HfIn$_{31}$Sb$_{32}$ (No. 215) by r²SCAN+rVV10 (remark: the magnetic order is undecided) → maximum local magnetic moment 0.35 Bohr magnetons, μ_0M_s 0.00 T, magnitude of the spin polarisation of the Fermi-level density of states 79 %, energy change from FM to the most stable non-FM ordering 0.0 meV per magnetic atom
Zn$_5$Te$_4$Se (No. 156), neutral V$_{Se}$ defect by r²SCAN+rVV10 → change in net magnetic moment per vacancy 0.00 Bohr magnetons
(100)-oriented cubic BaTiO$_3$ surface by r2SCAN → surface energy σ 1.14 J/m^2
PbZr$_{15}$O$_{32}$ (No. 1) by r2SCAN → formation energy -3.56 eV/atom